DFT results

crystal	case	theory	shortest Mn-C distance (center to ligand) [Å]	longest Mn-C distance (center to ligand) [Å]	smallest C-Mn-C angle [degrees]	largest C-Mn-C angle [degrees]
gaseous Mn(CF3)(CO)4	name: tetracarbonyl(trifluoromethyl)manganese	ωB97X-D3(BJ)	1.808	1.974	88	176